crystal  space group  functional  result
GaB2N2P  No. 156  MACE-MPA-0 (machine-learned potential)  elastic constant C44 98.37 GPa; Hill-averaged Poisson ratio 0.312; HV (empirical estimate) 11.87 GPa; longitudinal wave speed cL in a polycrystal 8.245 km/s; shear sound speed (polycrystalline) 4.309 km/s; ΘD (elastic) 670.0 K
rock-salt ScS  No. 225  DFT-r2SCAN  elastic constant C44 37.91 GPa; ħω_p (directional average) 6.686 eV; directionally averaged resistivity–mean free path product 8.671 10⁻¹⁶ Ω m²; Hill-averaged Poisson ratio 0.267; longitudinal wave speed cL in a polycrystal 7.166 km/s; shear sound speed (polycrystalline) 4.042 km/s
MoZrTiN3  No. 107  SevenNet-0 (machine-learned potential)  elastic constant C44 31.30 GPa; Hill-averaged Poisson ratio 0.369; longitudinal wave speed cL in a polycrystal 6.787 km/s; shear sound speed (polycrystalline) 3.095 km/s; ΘD (elastic) 470.8 K
InGaAlN3  P3m1  PET-MAD-S 1.6+D3(BJ) (machine-learned potential)  elastic constant C44 70.34 GPa; Hill-averaged Poisson ratio 0.290; HV (empirical estimate) 13.25 GPa; longitudinal wave speed cL in a polycrystal 7.204 km/s; shear sound speed (polycrystalline) 3.918 km/s; ΘD (elastic) 564.0 K